Computed values

Task: estimate the DFT-PBE result for BaPbTi2O6 (I4mm).
Answer: energy of mixing from BaTiO3 and PbTiO3 in the P4mm structure 1.339 meV/atom